Simulation summary

r2SCAN+rVV10 gives La<sub>3</sub>Sb<sub>2</sub>S [Immm] a plasma frequency of 3.29 eV, a root mean square (RMS) electron velocity on the Fermi surface of 6.17 ×10⁵ m/s, a resistivity–mean free path product (ρλ) of 28.5 ×10⁻¹⁶ Ω m², an ω<sub>p</sub>,min of 3.19 eV, a maximum plasma frequency of 3.47 eV and a ρλ along the most favorable axis of 26.6 ×10⁻¹⁶ Ω m². r²SCAN predicts that Sc<sub>4</sub>NSe<sub>3</sub> [Cmmm] has a plasma frequency of 2.68 eV, a root mean square (RMS) electron velocity on the Fermi surface of 3.44 ×10⁵ m/s, a resistivity–mean free path product (ρλ) of 25.1 ×10⁻¹⁶ Ω m², an ω<sub>p</sub>,min of 2.06 eV, a maximum plasma frequency of 3.39 eV and a ρλ along the most favorable axis of 17.0 ×10⁻¹⁶ Ω m².